First-principles data

| compound | case | theory | remark | In 1s binding energy shift in the initial-state approximation, relative to the In mean in the pristine film [eV] | In 1s BE shift (initial state only, same atom, defective minus pristine) [eV] |
|---|---|---|---|---|---|
| InGaZnO₄ in the amorphous state | In atom (bonded to 5 O and 1 H; to 5 O without the defect; 1.97 Å from the defect) at interstitial H (charge -1; as H on metal; nearest metals Ga at 1.8 Å, In at 2.0 Å, Ga at 2.9 Å, In at 2.9 Å and In at 3.0 Å) | DFT-r2SCAN | not checked against measurements; a learned potential made the glass; usually not the lowest form at this charge; without the cell's charged background, about 0.2 eV higher per unit of positive charge; with the core hole its sign may differ | 0.02 | -0.39 |